DFT results

Q: What does PBEsol give for a Fe-for-In substitution in corundum-type In2O3 (space group R-3c, No. 167) (1 in 16)?
A: The calculated highest occupied to lowest unoccupied eigenvalue gap is 0.346 eV.

Task: estimate the HSE06 result for a neutral As-on-P antisite (site 2 of 2) in In5NP2As2 (space group Cm, No. 8) (30-atom cell).
Answer: calculated highest occupied to lowest unoccupied eigenvalue gap 0.097 eV

Q: What does DD-r2SCANH give for a neutral Al self-interstitial in MgAl2Se4 (space group I-4, No. 82) (35-atom cell)?
A: The calculated highest occupied to lowest unoccupied eigenvalue gap is 1.309 eV, the net spin magnetisation per cell is 1 Bohr magnetons and the highest spin moment of any atom is 0.193 Bohr magnetons.

Q: What does HSE06 give for Gd4Nb4PO15 (space group P1, No. 1)?
A: The calculated highest occupied to lowest unoccupied eigenvalue gap is 1.448 eV and the highest spin moment of any atom is 6.878 Bohr magnetons.

Q: What does HSE06+D3(BJ) give for a P-for-S substitution (site 4 of 4) in ordered W0.75Mo0.25SSe0.5Te0.5 (space group P3m1, No. 156) (1 in 16)?
A: The calculated highest occupied to lowest unoccupied eigenvalue gap is 0.000 eV.

Q: What does LDA give for Sn3Ge4S3Se4 (space group Cm, No. 8)?
A: The calculated highest occupied to lowest unoccupied eigenvalue gap is 0.069 eV.

Task: estimate the HSE06 result for Pt substituting for Ta in Ca2Ta2O7 (space group Fd-3m) (1 in 8) (remark: doubtful: the run may have ended in a false, metastable or unconverged electronic or spin state).
Answer: calculated highest occupied to lowest unoccupied eigenvalue gap 0.000 eV

Q: What does HISS give for an Ag-for-Pb substitution (site 1 of 2) in Pb2VO2F5 (space group P-1, No. 2) (1 in 8)?
A: The calculated highest occupied to lowest unoccupied eigenvalue gap is 2.509 eV, the net spin magnetisation per cell is 1 Bohr magnetons and the highest spin moment of any atom is 0.662 Bohr magnetons.

Task: estimate the HSE06 result for a neutral Ge vacancy (site 5 of 9) in SnGe9Si2 (space group Cm, No. 8) (36-atom cell).
Answer: calculated highest occupied to lowest unoccupied eigenvalue gap 0.000 eV

Task: estimate the PBEsol result for a neutral Hg vacancy (site 2 of 3) in Cd2Hg3ZnSe6 (space group P3m1, No. 156) (36-atom cell) (remark: doubtful: the moment doesn't fit the electron count, so bands are partly filled on this k-mesh).
Answer: calculated highest occupied to lowest unoccupied eigenvalue gap 0.000 eV

Q: What does r²SCAN give for a Te-for-As substitution in Ga4NPAs2 (space group Amm2, No. 38) (1 in 8)?
A: The calculated highest occupied to lowest unoccupied eigenvalue gap is 0.000 eV.

Task: estimate the optPBE-vdW result for a neutral Co vacancy (9-fold site) in Hf2Co12Si7 (space group P-6, No. 174) (42-atom cell) (remark: doubtful: the moment doesn't fit the electron count, so bands are partly filled on this k-mesh).
Answer: calculated highest occupied to lowest unoccupied eigenvalue gap 0.000 eV

Q: What does HSE06 give for a N-for-O substitution (next to 1 Nb) in ZrNbO4F (space group P222_1, No. 17) (1 in 16)?
A: The calculated highest occupied to lowest unoccupied eigenvalue gap is 2.201 eV, the net spin magnetisation per cell is 1 Bohr magnetons and the highest spin moment of any atom is 0.664 Bohr magnetons.

Q: What does Hartree-Fock give for a neutral Sr vacancy (3-fold site) in Sr4N2HBr (space group R-3m) (32-atom cell)?
A: The calculated highest occupied to lowest unoccupied eigenvalue gap is 4.673 eV.

Task: estimate the HSE06 result for Cu2WO5 (space group C2/m, No. 12).
Answer: calculated highest occupied to lowest unoccupied eigenvalue gap 2.977 eV and highest spin moment of any atom 0.771 Bohr magnetons

Q: What does rev-vdW-DF2 give for Ga substituting for In (site 6 of 7) in In7P2As2Sb3 (space group R3m) (14.3% Ga)?
A: The calculated highest occupied to lowest unoccupied eigenvalue gap is 0.000 eV.